DFT results

bare (111)-oriented copper surface, ordered monolayer of the thiol C2H6S (R-SH → RS* + ½ H2, R = ethyl), 5.21 molecules per nm², 2 per cell | r2SCAN+rVV10 on rev-vdW-DF2 geometries (remark: not checked against measurements) | work function of the surface without the monolayer 4.95 eV
bare (110)-oriented molybdenum surface, ordered monolayer of the carboxylic acid C13H10O2 (R-COOH → RCOO* + ½ H2, R = biphenyl-4-yl), 3.58 molecules per nm², 1 per cell | rev-vdW-DF2 (remark: not checked against measurements) | work function of the surface without the monolayer 4.86 eV